DFT (PBEsol) gives Zn diffusion along the Σ9 (221)[1-10] symmetric tilt grain boundary in fcc Al (remark: the same calculation in r2SCAN missed its lab check) an energy of the substitutional Zn above the most stable state of Zn there of 0.00 eV, an energy of the pair of substitutional Zn and a vacancy on Al sites above the most stable state of Zn there of 0.42 eV and an energy of the Zn interstitial or interstitialcy above the most stable state of Zn there of 0.25 eV.
DFT (PBEsol) predicts that Zn diffusion in bulk fcc Cu (remark: the same calculation in r2SCAN missed its lab check) has an energy of the substitutional Zn above the most stable state of Zn there of 0.00 eV and an energy of the pair of substitutional Zn and a vacancy on Cu sites above the most stable state of Zn there of 1.18 eV.